First-principles data

## Si dangling bond back-bonded to two Si and one O near the interface of the HfO2/SiO2/Si(001) stack, 0.5 Å into the Si from interface 4, the lower (001) face of Si against SiO2, total charge +1, reaction: Si-F → bare Si + F in a nearby bond
HISS + transition-state theory with a kT/h prefactor results
remark: one path at one site in one model; not checked against measurements
log10 of the reverse rate per second (at 125 °C): -4.4
log10 of the reverse rate per second (at 400 °C): 2.9